Computed values

r²SCAN run on CsK2Ho(PO4)2 in P-3m1 finished: static εr = 8.4
r²SCAN run on NaAu₂Ga in Pnma finished: mass density = 10.37 g/cm3, energy relative to competing phases = 13 meV atom⁻¹, cohesive energy per atom = 3.04 eV atom⁻¹, N(EF) = 0.30 per eV per atom
HSE run on Mg₂ZnS₃ in Cc finished: calculated minimum direct energy gap = 4.16 eV
r²SCAN run on InAl₂P₃ in Cc finished: elastic shear modulus = 45 GPa, Young's modulus of elasticity = 115 GPa
r²SCAN+rVV10 with independent particles and HSE06's gap, where absorption reaches 1 per μm run on Ca₃Al₃N₅ in P1̄ (remark: by direct transitions alone, 0.32 eV above the indirect gap) finished: photon energy at which the absorption coefficient reaches 1 μm⁻¹ = 4.16 eV
strained cells' levels (r²SCAN, without spin-orbit coupling) run on HfGeO₃ in R3̄ finished: hole deformation potential Ξh = 1.3 eV
r²SCAN+rVV10 run on Co2SbTe2 in P63/mmc finished: spin polarization of the current (negative for minority spin) = 0.00 %, rms Fermi velocity = 4.93 10⁵ m/s, minimum plasma frequency over all directions = 2.35 eV, ρ0λ = 15.9 10⁻¹⁶ Ω m², ρλ figure of merit along the optimum axis = 12.1 10⁻¹⁶ Ω m², worst-axis ρλ product = 42.6 10⁻¹⁶ Ω m²
r²SCAN run on CaCu5-type YNi₅ finished: largest atomic magnetic moment = 0.51 Bohr magnetons, saturation magnetization = 0.28 T, absolute DOS spin polarization at EF = 52 %, energetic preference for ferromagnetism over the lowest-lying alternative ordering = 25 meV per magnetic atom
derived from AMSET without the carriers' screening of phonons (r²SCAN's bands fitted to HSE06's, with spin-orbit coupling), and from the phonons' Boltzmann equation (r²SCAN) run on pyrite-type ruthenium diselenide finished: p-type zT_max at 600 K with κ_lat extrapolated from 300 K = 0.382
r²SCAN run on Ba₂SmSbO₆ in Fm3̄m (remark: 4f levels left out) finished: calculated E_gap = 4.79 eV
HSE run on CuIn2Se3I in Cm finished: calculated E_gap = 1.25 eV
r²SCAN run on Au₃Al in Pmmn finished: formation energy from the elements = -0.21 eV atom⁻¹
r²SCAN run on Mn₄Co₅Ga in R3̄m (remark: the magnetic order is undecided) finished: largest atomic magnetic moment = 3.16 Bohr magnetons, saturation magnetization = 0.00 T, absolute DOS spin polarization at EF = 0.00 %, energetic preference for ferromagnetism over the lowest-lying alternative ordering = -2 meV per magnetic atom
r²SCAN+rVV10 run on Ga₂GeTe in I4̄2d finished: mass density = 5.39 g/cm3, energy relative to competing phases = -15 meV atom⁻¹, cohesive energy per atom = 3.38 eV atom⁻¹
r²SCAN run on ferroelectric lithium tantalate in R3c finished: calculated E_gap = 4.36 eV [experiment: band gap = 4.7 eV]
DD-r²SCANH with spin-orbit coupling run on AlSiTe₃ in P3̄1m finished: calculated E_gap = 1.66 eV
GGA-PBEsol run on kravtsovite (PdAg₂S) finished: average volume per atom = 16.5 Å3/atom
ensemble Monte Carlo (on r²SCAN's valleys corrected by HSE06, with an input set by hand) run on chalcopyrite CuGaTe2 in I-42d, bands: hse06, direction: fastest, kelvin: 300, field: 20, length: 50, height: 0.45, screening: 0.0275 (remark: with an input chosen by hand) finished: peak electron drift velocity = 1.42 10⁷ cm/s, E-field to attain 90% of max. electron velocity = 8.4 kV/cm, threshold field Eth for peak electron velocity = 11 kV/cm, relative decrease in electron velocity between the peak-velocity field and twice that field = 30 %, electron drift velocity at 20 kV/cm = 1.071 10⁷ cm/s, average energy per electron in an electric field of 20 kV/cm = 0.370 eV
r²SCAN run on AlSbO₄ (aluminum antimonate) in Cmmm finished: magnetic moment = 0.00 μB/atom
r²SCAN run on Y₃GeSe₂ in Immm finished: elastic shear modulus = 51 GPa, Young's modulus of elasticity = 126 GPa
r²SCAN run on CdIn₂GeN₄ in I4̄2m finished: κph,a (300 K, r2SCAN BTE) = 37.29 W m⁻¹ K⁻¹, BTE-calculated b-direction phonon thermal conductivity κph at room temperature in r2SCAN = 37.29 W m⁻¹ K⁻¹, c-axis phonon thermal conductivity κph at room temperature (Boltzmann transport equation, r²SCAN meta-GGA) = 33.22 W m⁻¹ K⁻¹, r2SCAN BTE mean free path Λ50 at 50% thermal conductivity accumulation at room temperature = 248.4 nm, average lattice thermal conductivity κL at room temperature without isotope scattering (Boltzmann transport equation, r2SCAN) = 37.86 W m⁻¹ K⁻¹, 4ph scattering rate Γ_4ph normalised by the total rate for heat-carrying modes at room temperature (BTE with r2SCAN force constants) = 5.4 %
HSE run on Sr₂Ta₂O₇ (strontium pyrotantalate) in Fd3̄m finished: a-axis lattice thermal conductivity at room temperature (BTE, HSE06) = 4.74 W m⁻¹ K⁻¹, κL along b at room temperature (BTE, HSE06) = 4.74 W m⁻¹ K⁻¹, lattice thermal cond. κ_latt ∥ c (T = 300 K, HSE06, Boltzmann eq.) = 4.74 W m⁻¹ K⁻¹, phonon mean-free-path at a normalised accumulated thermal conductivity of 0.5 at room temperature (Peierls–Boltzmann equation, HSE06) = 13.1 nm, average isotopically pure lattice thermal conductivity at room temperature (BTE, HSE06) = 4.78 W m⁻¹ K⁻¹, relative contribution of four-phonon processes to the scattering of heat-carrying modes at room temperature, from the Boltzmann transport equation with HSE06 = 14.0 %
r²SCAN run on 2Ha-tantalum diselenide finished: reflectivity difference ΔR between polarisations at λ = 633 nm = 3 points
Boltzmann equation in the hybrid HSE06 run on Cu₃AsSe₂S₂ in C2, temperature: 300 finished: HSE06-BTE ⟨κl⟩ at room temperature = 2.82 W m⁻¹ K⁻¹, lowest directional lattice thermal conductivity at room temperature from the Boltzmann transport equation with HSE06 = 2.45 W m⁻¹ K⁻¹, HSE06 Boltzmann-transport lattice thermal conductivity anisotropy (highest/lowest direction) at room temperature = 1.28, mean ratio of phonon linewidth to phonon frequency at room temperature from the Boltzmann equation with HSE06 force constants = 4.33 %, HSE06 BTE fraction of phonon thermal conductivity arising from intermode tunneling at room temperature = 4.24 %